First-principles data

With WC, we obtain for monoclinic Ta$_{2}$HfNbV$_{2}$C$_{4}$ (Pm) a density of states within about 0.2 eV of the Fermi level of 0.277 states/eV per atom.